DFT results

compound & symmetry & system & functional & work function [eV] \\
\hline
BaCu$_{2}$P$_{4}$(0 1 0) surface & Fddd & terminated by 2 P over BaCu$_{2}$ & DFT (r2SCAN) & 3.6 \\
Sm$_{2}$BiO$_{2}$(0 0 1) surface & I4/mmm & terminated by Sm over 2 O & DFT (r2SCAN) & 3.9 \\
NiGaV$_{3}$Se$_{8}$(0001) surface & R3m & terminated by Ni over 3 Se & DFT (r2SCAN) & 5.2 \\
CeCo3B2 & P6/mmm & (10-10) surface, ending in B over 2 Co & DFT (r2SCAN) & 5.2 \\